DFT results

formula, system, functional, remark, ionization potential [eV]
Ge1 S1 Se1, "ultrathin sheet, on the lattice of SnSSe", r2SCAN meta-GGA, doubtful, 7.04